- rhombohedral Pt$_{3}$ISn$_{2}$N in R3m: LDA (remark: doubtful) D(E) averaged from about 0.2 eV below to about 0.2 eV above E$_{F}$ 0.236 states/eV per atom
- tetragonal HfWO$_{4}$ in P4/mmm: r2SCAN D(E) averaged from about 0.2 eV below to about 0.2 eV above E$_{F}$ 0.689 states/eV per atom
- tetragonal NiAgCu$_{2}$ in I$\bar{4}$m2: r2SCAN D(E) averaged from about 0.2 eV below to about 0.2 eV above E$_{F}$ 0.446 states/eV per atom, average Fermi velocity 6.055 10⁵ m/s
- TaCrP8 in C2, +2% biaxial strain in the (001) plane: PBEsol D(E) averaged from about 0.2 eV below to about 0.2 eV above E$_{F}$ 0.263 states/eV per atom, energy difference ΔE with respect to the unstrained lattice 13.67 meV/atom, average of the two in-plane principal stresses (tension taken as positive) 6.747 GPa
- B2 ScRu, ε$_{biax}$ = +1.5% in the (001) plane, all other strains zero: PW91 D(E) averaged from about 0.2 eV below to about 0.2 eV above E$_{F}$ 0.980 states/eV per atom, average Fermi velocity 4.890 10⁵ m/s
- tetragonal FePt$_{2}$Pd in P4/mmm, with the lattice vectors of FePt$_{2}$Co: PBEsol D(E) averaged from about 0.2 eV below to about 0.2 eV above E$_{F}$ 1.157 states/eV per atom, average Fermi velocity 3.134 10⁵ m/s, degree of spin polarisation around E$_{F}$ -38.73 %, largest atomic spin magnetic moment 3.056 Bohr magnetons
- tetragonal CuSnO$_{2}$ in P4mm, 2 GPa: rev-vdW-DF2 D(E) averaged from about 0.2 eV below to about 0.2 eV above E$_{F}$ 0.443 states/eV per atom, average Fermi velocity 3.434 10⁵ m/s
- orthorhombic NaLiAu$_{2}$Ge$_{2}$ in Imm2: r2SCAN D(E) averaged from about 0.2 eV below to about 0.2 eV above E$_{F}$ 0.255 states/eV per atom
- beta-V$_{2}$N: PBEsol D(E) averaged from about 0.2 eV below to about 0.2 eV above E$_{F}$ 0.535 states/eV per atom
- tetragonal Ni$_{6}$GaAl in P4/mmm, (001) plane strained biaxially by +3%: PBEsol D(E) averaged from about 0.2 eV below to about 0.2 eV above E$_{F}$ 0.977 states/eV per atom, degree of spin polarisation around E$_{F}$ -36.70 %, largest atomic spin magnetic moment 0.243 Bohr magnetons, energy difference ΔE with respect to the unstrained lattice 11.35 meV/atom, average of the two in-plane principal stresses (tension taken as positive) 4.994 GPa
- tetragonal ThRu$_{2}$Sn$_{2}$ in I4/mmm, with the lattice vectors of ThRu$_{2}$Ge$_{2}$: r2SCAN D(E) averaged from about 0.2 eV below to about 0.2 eV above E$_{F}$ 0.406 states/eV per atom
- CdZrBi2 in R-3m: LDA D(E) averaged from about 0.2 eV below to about 0.2 eV above E$_{F}$ 0.475 states/eV per atom, average Fermi velocity 6.261 10⁵ m/s